With r²SCAN molecular dynamics, we obtain for one impact of a neutral 25 eV He atom on bare (100) face of W (incident at 90° to the surface plane, undeflected path 1.81 Å from one W and 1.89 Å from a second, both in the topmost layer, target temperature 0 K, depth increasing inward from the highest host atom) (remark: the total energy wasn't well conserved; one trajectory, not a mean) a rise in potential energy 12.2 fs into the simulation of 8.61 eV, a rise in potential energy 14.5 fs into the simulation of 8.37 eV, a rise in potential energy 24.6 fs into the simulation of 23.55 eV, a rise in potential energy 38.6 fs into the simulation of 7.70 eV, a rise in potential energy 75.2 fs into the simulation of 14.64 eV and a rise in potential energy 122.8 fs into the simulation of 17.82 eV.
Calculations on Cu on Al's site in Al8SbAs7 [F-43m] (an ordered alloy, on the 16e site with 3 As + 1 Sb neighbours at a mean 2.49 Å) with DFT (r2SCAN) (remark: this charge state isn't settled) yield a Cu–As nearest-neighbour bond length for charge 0 of 2.36 Å and a Cu off-site displacement, q = 0 of 0.14 Å.
Calculations on the S-vacancy pair (SAs–VGa) in ZB gallium monoarsenide (in the q = -2 charge state) with DFT (r2SCAN) (remark: such values missed their lab check; one k-point can split like atoms by about 0.3 eV) yield an initial-state As 3d core-level shift ΔE_B with respect to the perfect crystal for the atom at 2.8 Å from the defect centre of -1.12 eV and an initial-state As 3d core-level binding-energy shift relative to the perfect crystal, averaged over 2 atoms 2.9 Å from the defect center of -1.14 eV.
Calculations on the Ru(acac)2(CO)₂/purge/N₂H₄/purge cycle for thermal ALD of Ru on Ru(101̄1) (doses: 10 Pa for 2 s then 100 Pa for 10 s, with 5 s purges, acac: acetylacetonate) with a mean-field microkinetic model on optB88-vdW//rev-vdW-DF2 (worse than guessing on published processes) (remark: this model missed its lab check; the precursor already loosens a ligand as it lands; the model has no sink for the precursor's carbon, so any that stays limits growth; no growth of Ru, with solid C favoured; that may be false, as this functional puts deposition too far uphill) yield a net Ru atom uptake per ALD cycle at 100 °C of 0.00 atoms/nm², a net Ru atom uptake per ALD cycle at 200 °C of 0.00 atoms/nm² and a net Ru atom uptake per ALD cycle at 300 °C of 0.0057 atoms/nm².
With harmonic transition-state theory on rev-vdW-DF2, we obtain for the elementary step HCOOH* + * → COOH* + H* on Pt(111) (remark: this method missed its lab check on barriers) a log10(k_f/s⁻¹) at 200 °C of 6.8, a log10(k_f/s⁻¹) at 300 °C of 7.9, a log10(k_f/s⁻¹) at 400 °C of 8.7, a base-10 logarithm of the per-site reverse rate constant in s⁻¹ at 300 °C and unit coverages of 3.5 and a log10 of the reaction probability per incident gas molecule at 300 °C of -3.3.
Calculations on lutetium-doped Hf₀.₅Zr₀.₅O₂, antipolar orthorhombic phase (Pbca), 6.25% of cation sites doped, 1.56% of oxygen sites vacant as compensation (polar-phase (111) in-plane lattice, ε_∥ = 0%, this phase in its lowest-energy epitaxial orientation, single quasirandom Hf₁₅Zr₁₅Lu₂O₆₃ supercell) with DFT (LDA) (remark: not checked against measurements) yield a short lattice constant of the pseudocubic cell of 4.984 Å, an intermediate pseudocubic lattice parameter of 5.044 Å and a length of the longest pseudocubic cell edge of 5.197 Å.
Calculations on an N atom (in C6H16HfN2; bonded to 2 C and Hf, and to Zr of the surface) of the adsorbed product of the step O-H* + O-Hf(NEtMe)3* → (O)2Hf(NEtMe)2* + HNEtMe (earlier: Hf(NEtMe)4 binds at O-H and loses NEtMe as HNEtMe) on hydroxylated m-ZrO₂(1̄11) slab with 4.5 bridge-bonded OH per nm² of surface (at a coverage of 0.75/nm²) with HSE06 ΔSCF on r²SCAN+rVV10 geometries (remark: not checked against measurements; the product may have lower forms) yield a N 1s core-level shift relative to N bonded to 2 C and one Hf in gas-phase Hf(NEtMe)4 of -0.28 eV.
With HSE06+D3(BJ), we obtain for interstitial O near the interface of amorphous Al2O3 on monolayer MoS2 (0.4 Å into the monolayer MoS2 from interface 1, bonded to 1 S at charge 0, bonded to 2 Al + 1 H at charge -2) (remark: one site in one model; one charge is only metastable; includes a wider rearrangement of the stack; the defect moves or rebonds away from this site; not converged with the cell's size; its depth differs with its charge; this method missed its lab check; includes rebonding) a mass-weighted distortion ΔQ (0/-1) of 9.7 amu^½ Å.
With r²SCAN+rVV10, we obtain for monoclinic (P21/c) HfO2 with S on 3.12% of the anion sites (stress-free, Hf32O62S2 cell) a beta angle of the monoclinic unit cell of 98.9 deg and a crystal volume per cation-sublattice site of 34.48 Å3.
Calculations on the CH₃C(O)CHCCH₂* → CH₃CCHCCH₂* + O* step on the (001) face of Al/Cu-terminated η2-CuAl, indexed with b < c < a with RPBE//rev-vdW-DF2 (remark: the surface itself rearranges) yield an activation energy from the adsorbed reactant of 1.14 eV and a transition-state energy relative to the gas-phase reactant of -0.95 eV.
With HSE06-D3(BJ)//r²SCAN+rVV10, we obtain for the reaction NH3(g) + CH3* → NH2* + CH4(g) (exchange with a surface group; the molecule's H atom bonds to the surface group's C atom, and the rest of the molecule stays on the surface) at a surface Ga atom on otherwise clean Al₀.₂₅Ga₀.₇₅N(101̄0) surface (next to an H-covered N atom, in-plane cell area 1.29 nm²) (remark: not checked against measurements; a higher saddle may lie on the way; one random arrangement of the alloy; the barrier may be largely the molecule's release from another site; the saddle covers only a later part of the step; the saddle covers only part of the step) a reverse barrier height with respect to the products in their adsorbed state of 0.57 eV.
Calculations on the pre-reactive complex for gas-phase ligand exchange between IrCl₃ and AlH(CH₃)₂ to form IrHCl₂ and Al(CH₃)₂Cl (in the S = 1 spin state) with ωB97X-D3(BJ) yield an entropy relative to the separated reactants at 298 K and 1 bar of -184.8 J/(mol K), an additional inter-reactant Ir–Al bond distance of 2.72 Å, a Mayer bond order of the additional Ir–Al bond between the two reactants of 0.24, an additional inter-reactant Ir–C bond distance of 2.11 Å, a Mayer bond order of the additional Ir–C bond between the two reactants of 0.70 and a sum of Hirshfeld atomic charges Σq over the fragment from reactant 1 of -0.10 e.